DFT results

We ran HSE06+D3(BJ) on La4Te3SeCl4 (Fmm2) (remark: doubtful: the cell and its end members may not have kept one structure) and found that its energy of mixing from LaSeCl and LaTeCl in the Pmmn structure is 14.00 meV/atom.